{"formula": "Mo(110), with half a layer of O in threefold hollows (2×1)", "case": "MoO2Cl2 adsorbed, 1.12 nm² cell", "xc": "transition-state theory on rev-vdW-DF2//r2SCAN+rVV10", "remark": "not checked against measurements; a bond of the adsorbed molecule is much longer than in the gas", "Arrhenius activation energy of molecular desorption at 250 °C [eV]": 2.04, "log10 of the rate constant for non-dissociative desorption in s⁻¹ at 150 °C": -6.1, "log10 of the rate constant for non-dissociative desorption in s⁻¹ at 250 °C": -1.4, "log10 of the rate constant for non-dissociative desorption in s⁻¹ at 350 °C": 1.7, "log10 of the rate constant for non-dissociative desorption in s⁻¹ at 450 °C": 4.0}
{"formula": "NH-terminated TiN(111) (a full NH monolayer on the sites of the next N layer)", "case": "reaction MoF6 → MoF5* + F*, 0.93 nm² cell, gas at 10 Pa", "xc": "transition-state theory on rev-vdW-DF2//r2SCAN+rVV10", "remark": "this method missed its lab check on sticking probabilities; a structure isn't fully relaxed; crowded by its periodic images; the adsorbed molecule is an ion", "Arrhenius activation energy at 250 °C, relative to the adsorbed state [eV]": 1.32, "log10(k/s⁻¹) from the adsorbed state at 250 °C": -3.1, "base-10 logarithm of the per-site forward rate in s⁻¹ at 250 °C, assuming no reverse reaction": -3.1}
{"formula": "a-HfO₂ with an OH site density of 6.7 sites/nm²", "case": "reaction [C8H17O3P]H* + Hf(NMe2)4 → [C8H17O3P]Hf(NMe2)3* + HNMe2 (Hf(NMe2)4 = tetrakis(dimethylamido)hafnium) at a full inhibitor layer of octylphosphonic acid (bound by OctPO3H2 + OH* → PC8H17O3* + H* + H2O; 5.0 per nm²), less one molecule per cell,, 1.19 nm² cell, gas at 10 Pa", "xc": "transition-state theory on rev-vdW-DF2//r2SCAN+rVV10", "remark": "not checked against measurements; from a constrained structure, not a true saddle; one patch of a glass that a learned potential made; the reference layer relaxed to a lower form; with estimated vibrations", "log10(k/s⁻¹) from the adsorbed state at 250 °C": -39.8}
{"formula": "bare Co(0001)", "case": "reaction C4H10O3P* + H2O → BuPO3H2 + OH* at a full inhibitor layer of butylphosphonic acid (bound by BuPO3H2 → PC4H10O3* + ½ H2; 5.4 per nm²), 1.47 nm² cell", "xc": "RPBE//r2SCAN+rVV10", "remark": "r2SCAN+rVV10 missed its lab check on layers' densities and losses; a lower path may exist; a structure isn't fully relaxed", "energy barrier with respect to the adsorbed state [eV]": 0.73, "apparent activation energy relative to the separated reactants [eV]": 1.82}
{"formula": "dried a-SiO₂ with strained, exposed Si sites and 1.4 free OH/nm²", "case": "reaction O-H* + Ru(tmm)(CO)3 → O-Ru(CO)3(tmm·H)* (Ru(tmm)(CO)3 = tricarbonyl(trimethylenemethane)ruthenium) at a full inhibitor layer of (dimethylamino)trimethylsilane (bound by SiMe3(NMe2) → SiC3H9* + C2H6N*; 0.7 per nm²), 1.45 nm² cell, gas at 10 Pa", "xc": "transition-state theory on ωB97M-V//r2SCAN+rVV10", "remark": "not checked against measurements; one patch of a glass that a learned potential made; the slab has a lower form; with estimated vibrations", "Arrhenius activation energy at 250 °C, relative to the adsorbed state [eV]": 1.35, "log10(k/s⁻¹) from the adsorbed state at 250 °C": -0.4, "log10 of the backward rate constant (s⁻¹) at 250 °C": -0.6, "base-10 logarithm of the per-site forward rate in s⁻¹ at 250 °C, assuming no reverse reaction": -7.1}
{"formula": "bare W(110)", "case": "reaction [C5H8N]* + Hf(NMe2)4 → NMe2* + [C5H8N]Hf(NMe2)3* (Hf(NMe2)4 = tetrakis(dimethylamido)hafnium) at a full inhibitor layer of pentanenitrile (bound by BuCN → C5H8N* + ½ H2; 2.7 per nm²), 1.48 nm² cell, gas at 10 Pa", "xc": "transition-state theory on rev-vdW-DF2//r2SCAN+rVV10", "remark": "not checked against measurements; the product can fall back, so it assumes a further step that takes 1 s; the top may be a constrained point on the way into the layer; with estimated vibrations", "log10 of the net rate per site in s⁻¹ at 150 °C, for this reaction in the absence of competing ones": -24.6, "log10 of the net rate per site in s⁻¹ at 250 °C, for this reaction in the absence of competing ones": -23.7, "log10 of the net rate per site in s⁻¹ at 350 °C, for this reaction in the absence of competing ones": -23.0}
{"formula": "clean Pt(111) surface", "case": "reaction Ru(tmm)(CO)3 → Ru(tmm)(CO)2* + CO* (Ru(tmm)(CO)3 = tricarbonyl(trimethylenemethane)ruthenium) at a full inhibitor layer of pyridine (bound by pyridine → C5H4N* + ½ H2; 4.2 per nm²), less one molecule per cell,, 1.67 nm² cell", "xc": "rev-vdW-DF2//r2SCAN+rVV10", "remark": "not checked against measurements; the inhibitors move aside, over an unknown barrier; the top may be a constrained point on the way into the layer", "apparent activation energy relative to the separated reactants [eV]": 0.17, "ΔETS = ETS(with inhibitor) − ETS(without inhibitor), best site on each surface [eV]": 3.17}
{"formula": "amorphous Al2O3 with 7.2 F per nm²", "case": "reaction Hf(OtBu)4 → Hf(OtBu)3* + OtBu* (Hf(OtBu)4 = tetrakis(tert-butoxo)hafnium), 2.22 nm² cell, gas at 10 Pa", "xc": "transition-state theory on optB88-vdW//r2SCAN+rVV10", "remark": "r2SCAN+rVV10 missed its lab check on sticking probabilities; a higher saddle may lie on the way; an unconfirmed saddle; one patch of a glass that a learned potential made; the slab has a lower form; with estimated vibrations", "log10 of the backward rate constant (s⁻¹) at 250 °C": -1.3, "log10 of the reactive sticking coefficient at 250 °C": 0.0}
{"formula": "bare TiN(100) versus amorphous Si3N4 with 4.3 NH2 and 4.3 NH per nm²", "case": "initial uptake of trihydrido(trimethylamine)aluminium with no inhibitor, precursor at 10 Pa", "xc": "transition-state theory on optB88-vdW//r2SCAN+rVV10 (no better than guessing on published processes)", "remark": "r2SCAN+rVV10 missed its lab check on sticking probabilities; first steps on ideal surfaces, not a film's selectivity; one patch of a glass that a learned potential made; the limits are for a further step that takes 1 s or no time; the slab has a lower form; this approach missed its lab check on selectivity; uptake on TiN(100) may be too high", "lower-bound estimate of the decadic logarithm of the uptake-rate ratio of TiN(100) to Si₃N₄ at 350 °C": -1.3, "upper limit of log10 of the uptake rate on TiN(100) over that on Si₃N₄ at 350 °C": 0.0}
{"formula": "Si₀.₅Ge₀.₅(100) with OH on each dimer's Si and H on its Ge, on alternate sides of the row", "case": "reaction O-[C3H9Si]* + MoCl5 → O-MoCl4* + [C3H9Si]Cl at a full inhibitor layer of (dimethylamino)trimethylsilane (bound by SiMe3(NMe2) + H* → SiC3H9* + C2H7N; 3.3 per nm²), less one molecule per cell,, 1.22 nm² cell, gas at 10 Pa", "xc": "transition-state theory on HSE06-D3(BJ)//r2SCAN+rVV10", "remark": "not checked against measurements; an electron may have moved between the precursor and the surface; its electronic state is in doubt; one random arrangement of the alloy; with estimated vibrations", "log10 of the net rate per site in s⁻¹ at 250 °C, for this reaction in the absence of competing ones": -12.6, "log10 of the net rate per site in s⁻¹ at 400 °C, for this reaction in the absence of competing ones": -10.0, "log10 of the net rate per site in s⁻¹ at 550 °C, for this reaction in the absence of competing ones": -8.3}
{"formula": "amorphous Si₂N₂O (1.7 NH₂/nm², 3.4 OH/nm², 3.4 NH/nm²)", "case": "reaction O-H* + Hf(NMe2)4 → O-Hf(NMe2)3* + HNMe2 (Hf(NMe2)4 = tetrakis(dimethylamido)hafnium) at a full inhibitor layer of (dimethylamino)trimethylsilane (bound by SiMe3(NMe2) + H* → SiC3H9* + C2H7N; 2.5 per nm²), 1.18 nm² cell, gas at 10 Pa", "xc": "transition-state theory on HSE06-D3(BJ)//r2SCAN+rVV10", "remark": "not checked against measurements; from a constrained structure, not a true saddle; its edge-sharing tetrahedra may be unusually reactive; one patch of a glass that a learned potential made; the slab has a lower form; with estimated vibrations", "log10(k/s⁻¹) from the adsorbed state at 250 °C": -35.0}
{"formula": "adsorbate-free (111) surface of CoSi₂ whose outermost trilayer is Si-Co-Si", "case": "reaction C4H9S* → C4H9* + S* at a full inhibitor layer of butanethiol (bound by BuSH → C4H9S* + H*; 3.6 per nm²), 1.10 nm² cell", "xc": "rev-vdW-DF2//r2SCAN+rVV10", "remark": "r2SCAN+rVV10 missed its lab check on layers' densities and losses", "Ea [eV]": 1.39}